First-principles data

According to DFT (PBEsol), Nb3Mo in Fm-3m has a lowest principal resistivity ρ_min at 300 K (phonon scattering only) of 9.59 uOhm cm, an electrical resistivity anisotropy ratio (max/min) of 1.00, an electron-phonon resistivity at 77 K in the Ziman approximation of 1.33 uOhm cm, a phonon-limited temperature coefficient of resistivity α (300 K) of 0.368 % per K, a τ_Drude(300 K) of 6.7 fs and a plasma frequency (PBEsol) of 8.75 eV. At the r2SCAN+rVV10 level, a (010)-oriented surface of Mg3ZnO4 in Pmn21, No. 31 shows an E_surf of 1.46 J/m2. At the DFT (r2SCAN) level, LiCaPb in P-6m2, No. 187 shows a shear modulus of 27 GPa and a Young's modulus of elasticity of 63 GPa. At the DFT (r2SCAN) level, Zr3GaO in Cmcm, No. 63 shows a width of the photon-energy range with indefinite permittivity of 0.00 eV, a CIE 1976 a,b chroma of 2, a CIELAB L* of 75.5, an a* (redness/greenness) of -2, a CIELAB b* of 1 and a smallest eigenvalue of the plasma frequency tensor of 1.85 eV.